Calculated properties

Within LAK on r2SCAN geometries, an In atom (bonded to 5 O; to 6 O without the defect; 2.38 Å from the defect) at an O vacancy (charge +2; the missing O was bonded to 2 In and 1 Zn; nearest metals Zn at 2.1 Å, In at 2.4 Å, In at 2.4 Å, Zn at 3.0 Å and In at 3.3 Å) in In-Ga-Zn oxide (amorphous, 5:1:6 metal atomic ratio) (remark: such values missed their lab check, which had only other elements; a learned potential made the glass; includes a lasting rearrangement of the glass) is found to have a ¹¹⁵In C_Q of -283 MHz.